Formula	System	Theory	Remark	out-of-plane IR intensity per cell [km/mol]
clean 2×1-reconstructed Si(001) surface	band of the As-H stretch of AsH2 bonded to Si (2 modes per cell) at the reacting site after the step AsH3(g) → AsH2* + H* (at the two atoms of one dimer (bare Si and bare Si)), 2.4 nm² cell	r2SCAN+rVV10	not checked against measurements; this method's intensities are noisy on Si and Ge, and weak ones by twofold or more; the product may have lower forms	2.0
α-cristobalite SiO2(101) slab bearing 4.9 single silanols (≡Si-OH) per square nanometer of surface	band of the Hf-Cl stretch of Cl bonded to Hf (the lower in wavenumber of 2 such; one mode per cell) at the reacting site after the step O-HfCl3* + N2H4 → O-HfCl2(NHNH2)* + HCl (earlier: HfCl4 binds at O-H and loses Cl as HCl), 1.6 nm² cell	rev-vdW-DF2	not checked against measurements; the product may have lower forms; less sure, as it couples to atoms that were held	4.9